{"compound": "Rb2ZnCrF6", "space_group": "P4/mmm", "method": "r2SCAN+U", "calculated min. direct gap [eV]": 1.78}
{"compound": "orthorhombic AgInSe2", "method": "hybrid DFT (HSE06)", "calculated min. direct gap [eV]": 1.05, "experiment": "AgInSe2 (I-42d): band gap = 1.2 eV"}
{"compound": "Ca2TiSiO6", "space_group": "P21/c", "method": "hybrid DFT (HSE06)", "calculated min. direct gap [eV]": 4.47, "mass per unit volume [g/cm^3]": 4.16, "decomposition energy (negative if stable) [meV/atom]": 87}
{"compound": "cubic Na2WO4", "method": "hybrid DFT (HSE06)", "calculated min. direct gap [eV]": 6.71, "mass per unit volume [g/cm^3]": 5.10, "decomposition energy (negative if stable) [meV/atom]": -80}